Calculated properties

Compound & Theory & Remark & Energy barrier for the surface reaction from the adsorbed initial state [eV] & Transition-state level on the energy profile, with the gas-phase reactant as zero [eV] \\
\hline
N$_2$O* dissociation to NO* + N* at the (111) surface of copper & rev-vdW-DF2 & this method missed its lab check & 1.39 & 1.24 \\